DFT results

Within r2SCAN+rVV10, C5H5NO4S in P212121 is found to have a nearest-neighbour H–O distance of 1.01 angstrom, a nearest-neighbour H–N distance of 1.03 angstrom, a nearest-neighbour C–H distance of 1.08 angstrom, a nearest-neighbour C–O distance of 1.31 angstrom, a nearest-neighbour spacing d(C–C) of 1.37 angstrom and a nearest-neighbour O–S distance of 1.45 angstrom.

LaRhPd4 in #65 was studied in DFT-r2SCAN, where its La 5d contribution to N(EF) in states per eV per La atom equals 0.24, its La 4f contribution to N(EF) in states per eV per La atom equals 0.043, its Rh 4d contribution to N(EF) in states per eV per Rh atom equals 1.31 and its Pd 4d contribution to N(EF) in states per eV per Pd atom equals 0.64.